First-principles data

Formula & Space group & Method & Result \\
\hline
K2UOSe3 & Immm & r2SCAN+rVV10 & splitting of the top two valence bands 0.62 eV \\
spinel CdSc$_{2}$S$_{4}$ & - & r2SCAN shifted to the HSE06 gap & direct absorption coefficient at 589 nm 0.88 per μm; limiting efficiency of a 0.5-micrometre-thick solar cell based on the direct absorption spectrum 15.7 % \\
C2H8AuClN4S2 & C2/c & r2SCAN+rVV10 & Au 5d electron count per atom (filled states) 9.6; mean energy of the filled gold 5d states measured from the valence band edge -2.81 eV; C 2p electron count per atom (filled states) 1.9; mean energy of the filled carbon 2p states measured from the valence band edge -6.69 eV; N 2p electron count per atom (filled states) 4.1; mean energy of the filled nitrogen 2p states measured from the valence band edge -6.50 eV \\
CaBeCl$_{4}$ & I4$_{1}$/amd & HSE & theoretical minimum direct energy gap 7.49 eV; theoretical fundamental gap including spin–orbit effects 7.47 eV \\
BaAgSi & P2$_{1}$3 & r²SCAN & Ba 5p electron count per atom (filled states) 6.0; normalized first moment of the occupied Ba 5p projected density of states about E$_{F}$ -13.74 eV; Ag 4d electron count per atom (filled states) 9.8; normalized first moment of the occupied Ag 4d projected density of states about E$_{F}$ -5.26 eV; Si 3p electron count per atom (filled states) 3.7; normalized first moment of the occupied Si 3p projected density of states about E$_{F}$ -1.87 eV \\
Y$_{3}$Rh$_{2}$Ag & P4/mmm & r²SCAN & stiffness coefficient c$_{11}$ 136 GPa; stiffness coefficient c$_{12}$ 84.1 GPa; stiffness coefficient c$_{13}$ 69.6 GPa; stiffness coefficient c$_{33}$ 137 GPa; stiffness coefficient c$_{44}$ 33.4 GPa; stiffness coefficient c$_{66}$ 29.7 GPa \\
LiBeB14 & Imma & r²SCAN & B 2p partial density of states at the Fermi level per eV per B atom 0.15 \\
Li$_{2}$Fe(AsO$_{4}$)(CO$_{3}$) & P2$_{1}$/m & r2SCAN+U shifted to the HSE06 gap & static index of refraction (electronic only) 1.73; high-frequency dielectric constant ε$_{∞}$ 2.99; real part of the complex refractive index at 589 nm 1.77; long-wavelength birefringence 0.112; Δn at 589 nm 0.124; Abbe no. 27 \\
SnCl$_{2}$·2H$_{2}$O & P2$_{1}$/c & r2SCAN+rVV10 & splitting of the top two valence bands 0.00 eV \\
KNiRhF$_{6}$ & Imma & r2SCAN+U & ΔE to next VB (same spin) 0.05 eV \\
Zr$_{4}$Ir$_{7}$Ga$_{6}$ & Im$\bar{3}$m & r²SCAN & theoretical fundamental gap including spin–orbit effects 0.00 eV \\
Rb$_{2}$CdPb & Cmcm & r²SCAN & shortest Cd–Pb bond length 2.85 Å; shortest Rb–Pb bond length 3.92 Å \\
SrLa2MgCo & P4/mmm & r²SCAN & interband ε$_{2}$ at 0.5 eV 54; interband ε$_{2}$ at 0.75 eV 40; interband ε$_{2}$ at 1 eV 32; interband ε$_{2}$ at 1.25 eV 27; interband ε$_{2}$ at 1.5 eV 24; interband ε$_{2}$ at 2 eV 15 \\
Ca$_{6}$AlSb$_{2}$ & P$\bar{6}$2m & r2SCAN+rVV10 & logarithmic derivative of the magnetic moment with respect to volume -0.08; bulk modulus of elasticity 36.7 GPa \\
Cs2SiP2 & Ibam & r2SCAN+rVV10 shifted to the HSE06 gap & static index of refraction (electronic only) 2.36; high-frequency dielectric constant ε$_{∞}$ 5.57; real part of the complex refractive index at 589 nm 2.57; long-wavelength birefringence 0.267; Δn at 589 nm 0.389; energy at which direct absorption first reaches 1 per micrometre 2.40 eV \\
YCo$_{2}$As$_{2}$ & I4/mmm & r²SCAN & stiffness coefficient c$_{11}$ 238 GPa; stiffness coefficient c$_{12}$ 67.1 GPa; stiffness coefficient c$_{13}$ 92.5 GPa; stiffness coefficient c$_{33}$ 197 GPa; stiffness coefficient c$_{44}$ 78.9 GPa; stiffness coefficient c$_{66}$ 66.6 GPa \\